Computed values

r2SCAN+rVV10 run on RbUOBr₄ (space group C2/m, No. 12) finished: absolute value of the spin moment μ_S at the U site (SOC included) = 0.86 μB